Calculated properties

crystal  symmetry  case  functional  substitution energy [eV]
cubic Laves phase NbCr2  -  Pt-for-Nb substitution, on 1 of 8 sublattice sites  DFT (r2SCAN)  -0.36
TiTa2W5  I4/mmm  Mn-for-Ti substitution, on 1 of 4 sublattice sites  BEEF-vdW  0.20